{"formula": "orthorhombic VIrGe", "sg": "Pnma, orthorhombic", "case": "no spin", "xc": "r²SCAN", "density [g/cm³]": 12.11, "cohesive energy [eV/atom]": 5.57, "states at Fermi level [per eV per atom]": 0.44}